Computed values

crystal & space group & case & theory & result \\
\hline
chalcopyrite-type CuPN2 & - & - & r²SCAN+rVV10 & volume 10 Å³/atom \\
NiCaC & P4_2/mmc, tetragonal & (100) surface plane & DFT-r2SCAN & work function 1.7 eV \\